Simulation summary

a (110)-oriented RuMnNbTi surface (space group F-43m) (4.3 Å slab) was studied in r2SCAN+rVV10 (remark: doubtful), where its electron work function equals 4.40 eV.
A film, in (110) orientation, of Pd5Sc4Ca (ca. 9 Å thick, in the ordered crystal's own setting, outermost Ca sites occupied by Ba) was studied in DFT (r2SCAN), where its electron work function equals 2.96 eV.
The (100) surface of Rh8Pd (space group I4/mmm) (8.0 Å film) was studied in DFT (PBEsol), where its electron work function equals 4.57 eV.
A P substitutional on Se (P_{Se}) in a sheet of Sn3S4Se2 (with 16.7% phosphorus) was studied in DFT (r2SCAN) (remark: doubtful), where its electron work function equals 6.43 eV.
Within PBEsol+U+SOC, a film, in (001) orientation, of ZnSr2Ba2 (ca. 13 Å thick, in the ordered crystal's own setting, outermost Sr sites occupied by La) is found to have an electron work function of 2.80 eV.
Within DFT (PBEsol), a (111)-oriented Cu2Co surface (space group Fm-3m) (6.3 Å slab) is found to have an electron work function of 4.45 eV.
Within hybrid DFT (HSE06), a (001)-oriented SnGaAu3 surface (space group P2_1/m) (8.6 Å slab) is found to have an electron work function of 4.43 eV.
Within DFT (r2SCAN), a (11-20)-oriented WNb3CN3 surface (space group P3m1) (4.4 Å slab) is found to have an electron work function of 3.99 eV.
Within HISS, the (100) surface of SrAg2GaS4 (space group I-42m) (16.8 Å film) is found to have an electron work function of 6.77 eV.
a (110)-oriented Nb2LaO6 surface (space group C2/m) (11.0 Å slab) was studied in DFT (PBEsol), where its electron work function equals 3.38 eV.
Within HSE12, a (110)-oriented ZnCuLa4 surface (space group P4/mmm) (7.9 Å slab) is found to have an electron work function of 2.75 eV.
a (110)-oriented GaInAsSb surface (space group P4mm) (13.4 Å slab) was studied in TM, where its electron work function equals 4.26 eV.
Within DFT (PBEsol), a (100)-oriented PtRh2Ru surface (space group I-4m2) (9.5 Å slab) is found to have an electron work function of 5.30 eV.
a (10-11)-oriented Mo5Ta2 surface (space group R-3m) (11.4 Å slab) was studied in MGGAC, where its electron work function equals 3.93 eV.
A two-dimensional (2D) nanosheet of Nb2TaHfS8 was studied in hybrid DFT (HSE06), where its electron work function equals 5.66 eV.
A (110) film of ZrTiCu (about 9 Å thick) was studied in HISS, where its electron work function equals 4.06 eV.
Within DFT (PBEsol), a (10-10)-oriented Cu4ZrMg3 surface (space group R-3m) (6.4 Å slab) is found to have an electron work function of 3.66 eV.
Within optPBE-vdW, the (11-20) surface of Zr2PtPdGa2 (space group P-6m2) (8.9 Å film) is found to have an electron work function of 4.69 eV.
a (010)-oriented Au9Ti surface (space group C2/m) (6.0 Å slab) was studied in hybrid DFT (HSE06), where its electron work function equals 4.87 eV.
Within r2SCAN+SOC, a (110)-oriented Mo3Ta surface (space group Fm-3m) (13.4 Å slab) is found to have an electron work function of 4.53 eV.
Within DFT (PBEsol), a (110)-oriented NaCl-type GaTe surface (8.2 Å slab) (remark: doubtful) is found to have an electron work function of 4.65 eV.
Within r2SCAN+D3(BJ)+SOC, a two-dimensional (2D) nanosheet of Ta2Se (space group P4/nmm) (2-layer-thick film) is found to have an electron work function of 3.68 eV.
The (11-20) surface of IrRh2Pt (space group R-3m) (5.4 Å film) was studied in vdW-DF-cx, where its electron work function equals 4.85 eV.
The (110) surface of V3Mo (space group Cmcm) (9.8 Å film) was studied in hybrid DFT (HSE06), where its electron work function equals 3.99 eV.